Computed values

1. Mg2FeNbO6 [R3]: r²SCAN+U root-mean-square displacement of Mg along one axis at 0 K 0.050 angstrom, root-mean-square displacement of Fe along one axis at 0 K 0.039 angstrom, root-mean-square displacement of Nb along one axis at 0 K 0.032 angstrom, root-mean-square displacement of O along one axis at 0 K 0.053 angstrom
2. Sr2NiN2 [I4/mmm]: r²SCAN and HSE06 highest polar LO phonon frequency 836 cm^-1
3. B19 WIr [Pmma], T = 300 K: DFT-r2SCAN median v_g (heat carriers, lowest-κ direction) 1.3 km/s, median relaxation time of heat-carrying phonons along the lowest-κ direction 37 ps
4. TlSbP2S6 [P21], holes: HSE06+SOC peak thermoelectric power factor per relaxation time at room temperature 15 ×10¹⁰ W/(m K² s), peak thermoelectric power factor per relaxation time at 600 K 23 ×10¹⁰ W/(m K² s), peak thermoelectric power factor per relaxation time at 900 K 24 ×10¹⁰ W/(m K² s)